Neutral antisite Ta on the Se sublattice (Ta_Se) in a sheet of TaSe2 (36-atom supercell, Se-rich conditions) was studied in PET-MAD-S 1.6 (machine-learned potential), where its formation enthalpy equals 6.73 eV.

Within DFT-LDA, CaZrIr2(110) [P4/mmm] (6.8 Å thick) is found to have a work function of 3.55 eV.

Ta replacing Zr (Ta_Zr) in AgFeZr2F11 [C2/m] (sublattice concentration 1/4) was studied in DFT (r2SCAN), where its a equals 9.124 angstrom, its unit cell dimension b equals 6.902 angstrom, its c lattice constant equals 7.716 angstrom, its average distance from the dopant site to its 7 nearest neighbors equals 2.040 angstrom and its lattice volume change on a per-atom basis equals -1.925 %.

Cu replacing Ru (Cu_Ru) in Ta2CrRu [Fm-3m] (sublattice concentration 1/8) was studied in DFT (r2SCAN), where its a equals 6.230 angstrom, its average distance from the dopant site to its 8 nearest neighbors equals 2.680 angstrom and its lattice volume change on a per-atom basis equals -0.306 %.

Ti3SnC [P4/mbm] was studied in PET-MAD-S 1.6 (machine-learned potential) (remark: doubtful), where its lowest optical-branch frequency at the BZ center (negative for an imaginary mode) equals 168.1 cm-1.

Within HISS, L12 MnPd3 is found to have a calculated energy band gap of 0.00 eV.

Within r2SCAN+SOC, Ti4Nb3Pt2 [P-3m1] is found to have a density of states N(E) averaged over approximately E_F ± 0.2 eV of 0.583 states/eV per atom.

Sr2AgB2S6 [C2/m] was studied in hybrid DFT (HSE06) (remark: doubtful: it includes the strain energy of another functional's geometry), where its formation energy equals -1.03 eV atom⁻¹.